Within DFT-r2SCAN, Sb incorporated on the Zn sublattice in ZnO (charge +2, 1 unpaired electron) is found to have a distance from Sb to O (the 4 nearest O) of 2.01 Å and a stretching force constant between Sb and O (the 4 nearest O) of 13.0 eV/Å².